compound & case & theory & result \\
\hline
initially clean asymmetric-dimer Ge(100)-p(2×2) with O added to a coverage of 3.1 × 10¹⁴ atoms/cm² & recoil ejection of O from the surface, O atom 0.13 Å below the topmost atom, with 2 O-Ge bonds to the surface, 7.963 eV recoil along the outward surface normal, 1.28 nm² cell, 0 K, single trajectory & r2SCAN molecular dynamics & m(O) within the atomic spheres at t = 5.55 fs 0.00 Bohr magnetons; m(O) within the atomic spheres at t = 11.51 fs 0.00 Bohr magnetons; m(O) within the atomic spheres at t = 17.35 fs 0.00 Bohr magnetons; m(O) within the atomic spheres at t = 26.32 fs 0.80 Bohr magnetons; m(O) within the atomic spheres at t = 37.54 fs 1.13 Bohr magnetons; m(O) within the atomic spheres at t = 50.85 fs 1.21 Bohr magnetons \\
adsorbate-free monoclinic ZrO$_2$(001) surface after reconstruction & recoil ejection of O from the surface, O atom 1.62 Å below the topmost atom, with 3 O-Zr bonds to the surface, 12.44 eV recoil along the outward surface normal, 1.07 nm² cell, 0 K, single trajectory & r2SCAN molecular dynamics & m(O) within the atomic spheres at t = 4.45 fs 0.00 Bohr magnetons; m(O) within the atomic spheres at t = 9.11 fs 0.00 Bohr magnetons; m(O) within the atomic spheres at t = 13.29 fs 0.00 Bohr magnetons; m(O) within the atomic spheres at t = 19.02 fs 0.38 Bohr magnetons; m(O) within the atomic spheres at t = 25.66 fs 0.88 Bohr magnetons; m(O) within the atomic spheres at t = 31.9 fs 0.94 Bohr magnetons \\
chlorinated monoclinic HfO$_2$($\bar{1}$11) with 2.3 terminal and 6.9 bridging Cl per nm² & recoil ejection of O from the surface, θ = 25° from the outward normal, φ random over open azimuths, O with 3 O-Hf surface bonds sitting 2.20 Å beneath the highest atom, E$_R$ = 11.75 eV, 1.31 nm² cell, T = 0 K, one trajectory & r2SCAN molecular dynamics & m(O) within the atomic spheres at t = 70.94 fs 1.50 Bohr magnetons; m(O) within the atomic spheres at t = 87.39 fs 1.54 Bohr magnetons; m(O) within the atomic spheres at t = 104.11 fs 1.56 Bohr magnetons \\